We ran optB88-vdW//rev-vdW-DF2 on dissociation of adsorbed CH3F into CH3* and F* on Si-terminated t-MoSi2(112) (tetragonal) (remark: the same calculation in rev-vdW-DF2 missed its lab check; a structure isn't fully relaxed) and found that its activation barrier from the adsorbed reactant is 0.48 eV and its energy of the transition state relative to the gas-phase reactant is 0.21 eV.

We ran DD-r²SCAN on Co on Ga's site in wurtzite GaN [P63mc] (net spin 5 μB at charge +1 and 4 μB at charge 0) (remark: such barriers missed their lab check, and real ones can be far lower) and found that its classical capture barrier from the configuration-coordinate curves (hole capture at charge 0) is 0.00 eV and its Marcus capture barrier (hole capture at charge 0) is 0.00 eV.